When a single Ti adatom on bare Si(100), with buckled dimers (p(2×2)) (unreacted with the surface) is calculated with HSE06+D3(BJ)//r2SCAN+rVV10 (remark: the same calculation in r2SCAN+rVV10 missed its lab check; the program warned about an electronic state), the energy released on adsorbing a free atom from vacuum (positive if exothermic) is 4.53 eV.